Computed values

When a Pb$_{Si}$ center in low quartz (SiO$_2$) (spin-1/2 center with charge +1 and roughly C1 symmetry) is calculated with r2SCAN on HSE06 geometries (remark: HSE06, which gave the structure, may spread the hole too far), the total oxygen spin population is 1.03 electrons, the total lead spin population is -0.01 electrons and the total silicon spin population is -0.03 electrons.